Q: What does r2SCAN give for the cobalt nickel silicide CoNi5Si6 in #25?
A: The lowest optical phonon at the zone centre (negative if imaginary) is 100.5 cm⁻¹.

Task: estimate the PET-OMat-S (machine-learned potential) result for Sr2CoAsO6 in I4/m (remark: not the ground state).
Answer: lowest optical phonon at the zone centre (negative if imaginary) -118.3 cm⁻¹

Q: What does PET-OMAD-S (machine-learned potential) give for BaZnAlGa2 in Imm2?
A: The lowest optical phonon at the zone centre (negative if imaginary) is 72.83 cm⁻¹.

Task: estimate the PBEsol result for Rb2SI4 in #139.
Answer: lowest optical phonon at the zone centre (negative if imaginary) 20.13 cm⁻¹, mean electronic relative permittivity 4.381 and long-wavelength refractive index (mean over directions) 2.093

Task: estimate the vdW-DF result for the magnesium copper aluminum selenide Mg2CuAlSe4 in #121.
Answer: lowest optical phonon at the zone centre (negative if imaginary) 62.18 cm⁻¹

Q: What does rVV10 give for C18H10Cl2O2S2 in #2?
A: The lowest optical phonon at the zone centre (negative if imaginary) is 58.14 cm⁻¹.

Q: What does PET-OMat-S (machine-learned potential) give for the Co-Pt-Fe-Ni compound Co6Pt2FeNi in #38?
A: The lowest optical phonon at the zone centre (negative if imaginary) is 52.70 cm⁻¹.

Task: estimate the r2SCAN result for Y8Te3Se in #38.
Answer: lowest optical phonon at the zone centre (negative if imaginary) 39.23 cm⁻¹

Q: What does MACE-MPA-0 (machine-learned potential) give for Cu4P2O9 in #62 (cell parameters taken from Ni4P2O9)?
A: The lowest optical phonon at the zone centre (negative if imaginary) is -29.52 cm⁻¹.

Task: estimate the PET-OMat-S (machine-learned potential) result for the Co-Au-Ni compound CoAu3Ni3 in #44.
Answer: lowest optical phonon at the zone centre (negative if imaginary) 54.05 cm⁻¹

Q: What does SOGGA give for YHfPt2 in P4/mmm?
A: The lowest optical phonon at the zone centre (negative if imaginary) is 73.94 cm⁻¹.

Task: estimate the EAM (force field) result for FeCoNi3 in Imm2.
Answer: lowest optical phonon at the zone centre (negative if imaginary) 87.41 cm⁻¹